Computed values

Q: What does r2SCAN give for FeHf2Si2 (space group P4/mbm)?
A: The states at the Fermi level per eV per atom of its element (Hf 5d) is 0.36, the states at the Fermi level per eV per atom of its element (Fe 3d) is 0.63 and the states at the Fermi level per eV per atom of its element (Si 3p) is 0.10.

Task: estimate the r2SCAN result for Cs2F4Pb (space group I4/mmm).
Answer: mean electron effective mass 0.57 m_e

Task: estimate the r²SCAN+U shifted to the HSE06 gap result for vistepite (B2H2Mn4O18Si4Sn).
Answer: refractive index at long wavelengths 1.68, electronic permittivity 2.82, refractive index at 589 nm 1.70, birefringence at long wavelengths 0.018, birefringence at 589 nm 0.018 and Abbe number 60

Task: estimate the r²SCAN + spin-orbit coupling result for N4RbReTh (space group P2_1/m).
Answer: valence spin splitting 0.00 meV, valence spin splitting coefficient α 0.00 eV Å, conduction spin splitting 0.00 meV and conduction spin splitting coefficient α 0.00 eV Å

Q: What does r2SCAN give for FeGa5Ir6 (space group Immm)?
A: The mean Bader charge (Fe) is 0.88 e, the mean Bader charge (Ir) is -0.88 e and the mean Bader charge (Ga) is 0.89 e.

Q: What does HSE06 give for BiNiO6Sc2 (space group R3)?
A: The calculated least direct gap is 1.21 eV and the calculated band gap with spin-orbit coupling is 1.07 eV.

Task: estimate the r²SCAN+U result for Ra2MnNbO6 (space group I4/mmm).
Answer: sizes of spin moments (with spin-orbit coupling, Mn) 3.35 μB

Q: What does r2SCAN give for GeHoPd2 (space group Pnma)?
A: The field gradient Vzz (Pd) is -5.52 ×10²¹ V/m², the field gradient's asymmetry (Pd) is 0.52, the quadrupole coupling size (Pd) is 88.0 MHz, the highest NQR line (Pd) is 25.2 MHz, the field gradient Vzz (Ge) is 5.29 ×10²¹ V/m² and the field gradient's asymmetry (Ge) is 0.65.